DFT results

Task: estimate the r2SCAN+U result for Ni3MnO6 (R3).
Answer: magnetic moment per atom 0.1 μB/atom

Q: What does r2SCAN+U give for hexagonal FeInO3?
A: The magnetic moment per atom is 0.0 μB/atom.

Q: What does r²SCAN give for MoO3 (R3c)?
A: The magnetic moment per atom is 0.0 μB/atom.

Q: What does r²SCAN give for Ti2B2N (R-3m)?
A: The magnetic moment per atom is 0.0 μB/atom.

Task: estimate the r2SCAN+rVV10 result for Ti4Au3Cd5 (P4/mmm).
Answer: magnetic moment per atom 0.0 μB/atom

Q: What does r2SCAN+rVV10 give for KAgTe (P63/mmc)?
A: The magnetic moment per atom is 0.0 μB/atom.

Task: estimate the r²SCAN result for Sr2NiZrO6 (R-3).
Answer: magnetic moment per atom 0.0 μB/atom

Q: What does r²SCAN give for MoCoP (P4/nmm)?
A: The magnetic moment per atom is 0.0 μB/atom.

Task: estimate the r²SCAN result for Li3MnCuAs2 (Pnma).
Answer: magnetic moment per atom 0.0 μB/atom

Q: What does r2SCAN+rVV10 give for CsNaH2 (P4/nmm)?
A: The magnetic moment per atom is 0.0 μB/atom.

Task: estimate the r2SCAN+rVV10 result for Y3TiBi5 (P63/mcm).
Answer: magnetic moment per atom 0.0 μB/atom

Q: What does r²SCAN give for monoclinic B2S3 (P21/c)?
A: The magnetic moment per atom is 0.0 μB/atom.

Q: What does r2SCAN+rVV10 give for Ga(NH3)F3 (Aem2)?
A: The magnetic moment per atom is 0.0 μB/atom.

Q: What does r²SCAN give for AcGaO (Cmcm)?
A: The magnetic moment per atom is 0.0 μB/atom.

Q: What does r2SCAN+rVV10 give for Ag2PdI4 (Cmce)?
A: The magnetic moment per atom is 0.0 μB/atom.

Task: estimate the PBEsol result for Li2YCu2As2 (R-3m).
Answer: magnetic moment per atom 0.0 μB/atom